crystal	case	functional	remark	Hf 4f7/2 CLS relative to the substrate component [eV]
hydroxyl-covered monoclinic HfO2(-111) with OH densities of 2.3 nm⁻² (terminal) and 2.3 nm⁻² (bridging)	surface Hf atom (bonded to 6 O, and to Ru of the adsorbate; 1.9 Å below the adsorbate-free surface's top heavy atom) beside the adsorbed product of the step O-H* + Ru(EtCp)2 → O-Ru(EtCp)* + EtCpH, adsorbate coverage of 0.76 per nm²	PBEsol ΔSCF on r2SCAN+rVV10 geometries	its lab check passed, but had no case like this; the product may have lower forms; less sure for a transition metal in a compound	-0.32